According to MACE-MPA-0 (machine-learned potential), VCo₃Ga₄ (space group #123) has an arithmetic mean of the Voigt and Reuss shear moduli of 71.09 GPa, a Young's modulus E in the Hill approximation of 185.6 GPa, a C11 of 228.4 GPa, a C12 of 116.2 GPa, a C13 of 133.2 GPa and a C33 of 208.9 GPa.

At the SevenNet-l3i5 (machine-learned potential) level, Zr₄AuIn₃ (space group #123) shows an arithmetic mean of the Voigt and Reuss shear moduli of 25.45 GPa, a Young's modulus E in the Hill approximation of 70.16 GPa, a C11 of 125.3 GPa, a C12 of 80.88 GPa, a C13 of 89.20 GPa and a C33 of 101.6 GPa.

According to r2SCAN, ordered In₀.₅Al₀.₅As₀.₂₅P₀.₇₅ (space group #115) has an arithmetic mean of the Voigt and Reuss shear moduli of 40.91 GPa, a Young's modulus E in the Hill approximation of 104.0 GPa, a C11 of 139.5 GPa, a C12 of 30.92 GPa and a C13 of 57.48 GPa.

At the MACE-MPA-0 (machine-learned potential) level, CoNi₃Pd₂ (space group #156) shows an arithmetic mean of the Voigt and Reuss shear moduli of 72.70 GPa, a Young's modulus E in the Hill approximation of 192.8 GPa, a C11 of 311.8 GPa, a C12 of 142.6 GPa, a C13 of 112.6 GPa and a C33 of 304.6 GPa.

According to PBEsol, Au₅AgSi (space group #123) has an arithmetic mean of the Voigt and Reuss shear moduli of 34.20 GPa, a Young's modulus E in the Hill approximation of 95.46 GPa, a C11 of 191.5 GPa, a C12 of 128.4 GPa, a C13 of 132.7 GPa and a C33 of 199.7 GPa.

According to SevenNet-0 (machine-learned potential), CsGeF₃ (space group #161) has an arithmetic mean of the Voigt and Reuss shear moduli of 6.07 GPa, a Young's modulus E in the Hill approximation of 15.64 GPa, a C11 of 20.61 GPa, a C12 of 9.51 GPa, a C13 of 7.72 GPa and a C33 of 20.12 GPa.

According to PET-OMat-S (machine-learned potential), In2Al3As3Bi2 (space group R3m) has an arithmetic mean of the Voigt and Reuss shear moduli of 16.02 GPa, a Young's modulus E in the Hill approximation of 42.75 GPa, a C11 of 59.44 GPa, a C12 of 25.86 GPa, a C13 of 36.48 GPa and a C33 of 80.19 GPa.

At the PET-OMat-S (machine-learned potential) level, Hg₃Zn₃Se₂S₂Te₂ (space group #8) shows an arithmetic mean of the Voigt and Reuss shear moduli of 18.22 GPa, a Young's modulus E in the Hill approximation of 48.25 GPa, a highest Γ-point phonon frequency of the simulation cell of 273.7 cm-1, an alloy formation enthalpy from the Cm parent compounds Hg₃Zn₃Se₄Te₂ and Hg₃Zn₃S₄Te₂ of -5.941 meV per atom, a ν (Hill average) of 0.324 and a longitudinal acoustic velocity (polycrystalline average) of 3.320 km/s.